crystal & space group & theory & K0 [GPa] \\
\hline
monoclinic GeLi2SSe2 & Cc & PET-MAD-S 1.6 (machine-learned potential) & 32 \\